Compound; Space group; Theory; Result
LaTi2Ge4; I4/mmm; DFT-r2SCAN; volume 18.7 A^3/atom
Zr2TiGa; P4/mmm; DFT-HSE06; computed bandgap 0.00 eV
BaZn2N2; P-3m1; PET-OMAD-S (machine-learned potential); volume 14.4 A^3/atom
NbCuZn2; Cmmm; MACE-MPA-0 (machine-learned potential); volume 14.6 A^3/atom
WPt2Cu; P4/mmm; EAM (force field); volume 14.7 A^3/atom
W4GaC2As; P-6m2; optB88-vdW; ΔHf 0.13 eV/atom
Mg2La2Ag3AuAl2; C2; BLYP; D(E) averaged from about 0.2 eV below to about 0.2 eV above EF 0.781 states/eV per atom
CaLaCd2; Fm-3m; DFT-PBEsol; "electron-phonon coupling parameter 0.469; electron mean free path λ (300 K) 4.986 nm"